Formula, Space group, Functional, Volume per atom [A^3/atom]
La2Pd2Pt4Ga, C2, DFT (PBEsol), 18.6
Sr2AgZn, Pm, DFT (r2SCAN), 31.6